Calculated properties

CuO (P42/mmc), on the lattice of AgO | r2SCAN+rVV10 | density of states within about 0.2 eV of the Fermi level 0.601 states/eV per atom | mean Fermi velocity 2.843 10⁵ m/s